According to ωB97M-V//ωB97X-D3(BJ), the gas-phase dissociation SiCl3Br⁻ → SiCl3 + Br⁻ (remark: not checked against measurements) has a dissociation energy D_0 of 1.56 eV.
According to ωB97M-V//ωB97X-D3(BJ), anion dissociation (GaHCl$_{2}$⁻ → GaCl$_{2}$⁻ + H, gas phase) (remark: not checked against measurements) has a dissociation energy D_0 of 1.43 eV.
At the ωB97M-V//ωB97X-D3(BJ) level, gas-phase Br atom loss from IrBr⁺ to form Ir⁺ (remark: not checked against measurements; includes a large, rough spin-orbit shift; a ground state's spin is unsure) shows a dissociation energy D_0 of 3.01 eV.
According to ωB97M-V//ωB97X-D3(BJ), NiFCl⁻(g) → NiF(g) + Cl⁻(g) (remark: not checked against measurements) has a dissociation energy D_0 of 3.13 eV.
At the ωB97M-V//ωB97X-D3(BJ) level, the gas-phase dissociation NbO(OH)⁻ → Nb(OH) + O⁻ (remark: not checked against measurements; a ground state's spin is unsure) shows a dissociation energy D_0 of 6.97 eV.
At the ωB97M-V//ωB97X-D3(BJ) level, the gas-phase dissociation HfCpMe⁻ → HfCp⁻ + CH3 (remark: not checked against measurements; unsure, as CCSD(T) disagrees) shows a dissociation energy D_0 of 3.25 eV.
According to ωB97M-V//ωB97X-D3(BJ), the gas-phase dissociation AsFCl2⁺ → AsCl2 + F⁺ (remark: not checked against measurements) has a dissociation energy D_0 of 11.11 eV.
According to ωB97M-V//ωB97X-D3(BJ), the gas-phase dissociation Nb(NtBu)(NEt2)⁺ (rearranged) → Nb(NEt2) + NtBu⁺ (rearranged) (remark: not checked against measurements) has a dissociation energy D_0 of 5.74 eV.
At the ωB97M-V//ωB97X-D3(BJ) level, the gas-phase dissociation IrO2⁺ → IrO + O⁺ (remark: not checked against measurements; includes a large, rough spin-orbit shift; a ground state's spin is unsure) shows a dissociation energy D_0 of 8.38 eV.
At the ωB97M-V//ωB97X-D3(BJ) level, the gas-phase dissociation ZnMe(OMe)⁺ → Zn(OMe) + CH3⁺ (remark: not checked against measurements) shows a dissociation energy D_0 of 3.93 eV.
At the ωB97M-V//ωB97X-D3(BJ) level, SH⁻ loss from Si(SH)$_{2}$⁻ to form Si(SH) in the gas phase (remark: not checked against measurements) shows a dissociation energy D_0 of 1.97 eV.
At the ωB97M-V//ωB97X-D3(BJ) level, the gas-phase dissociation i-C3F7I⁻ → i-C3F7 + I⁻ (parent molecule: heptafluoro-2-iodopropane) (remark: not checked against measurements) shows a dissociation energy D_0 of 0.94 eV.